Simulation summary

rhombohedral LaGaO3
functional: hybrid DFT (HSE06)
net spin moment: 0.00 μB/atom

Mo20FeSi42 (P2)
functional: DFT (r2SCAN)
remark: the magnetic order is undecided
net spin moment: 0.03 μB/atom